{"compound": "reaction Cu(hfac)(cod)* → Cu(hfac)* + cod* on Al-terminated θ-CuAl2(001) precovered with 1.6 CH3CH(CH2)CH3 per nm²", "system": "1.83 nm² cell, cod: 1,5-cyclooctadiene, hfac: hexafluoroacetylacetonate", "method": "rev-vdW-DF2", "remark": "the layer has a lower arrangement that the search missed; the saddle has no imaginary mode on a rigid slab; the surface itself rearranges; the layer rearranges into a lower form than its reference; further bonds break past the saddle", "stretched Cu-C bond length in the TS geometry (bond breaking) [Å]": 3.53, "net atomic Bader charges summed over the adsorbate in the transition state [e]": -3.12, "zero-point energy correction to the forward activation energy [eV]": -0.03}